Computed values

Formula, Space group, Functional, ρ [g/cm³], Decomposition energy (negative if stable) [meV per atom], Cohesive energy [eV/atom], N(EF) [per eV per atom]
hP16-WB3, P63/mmc, r2SCAN meta-GGA, 9.81, 11, 6.94, 0.06